Calculated properties

Task: estimate the r2SCAN meta-GGA result for KAgV2O6 [C2/c].
Answer: ρ 3.81 g/cm^3, signed distance to the hull of all other phases (positive above) -9 meV atom⁻¹ and atomization energy per atom 5.22 eV/atom

Q: What does DFT (PBE) give for CrReMn$_2$H$_2$ [C2/m]?
A: The maximum on-site magnetic moment is 0.49 Bohr magnetons, the saturation magnetization is 0.00 T, the magnitude of the spin polarization at the Fermi level is 0.0 % and the energy of the lowest non-ferromagnetic order relative to the ferromagnetic state is -2 meV per magnetic atom.

Q: What does r2SCAN meta-GGA give for LaAgBiSb [P4/nmm]?
A: The atomic volume is 27.8 A^3/atom.

Q: What does r2SCAN meta-GGA give for NaMnTe$_2$ [P3$_1$21]?
A: The net spin moment is 1.00 μ_B/atom.